DFT results

| Compound | Case | Functional | Remark | ⁷⁵As isotropic hyperfine coupling constant a_iso [MHz] | ⁷⁵As dipolar hyperfine coupling A_dip (A∥ = A_iso + 2A_dip) [MHz] |
|---|---|---|---|---|---|
| gallium arsenide | Cr on the Ga site (CrGa), charge 0, spin 3/2, about C3v symmetry, nucleus: As with 4 Ga at 2.45 to 2.46 Å, 6.18 Å from the atom with the most spin, mean of 6 alike | r2SCAN on HSE06 geometries | the isotropic part lacks core polarization; in a test radical the isotropic part was over 25% off the all-electron value | -1.43 | -2.16 |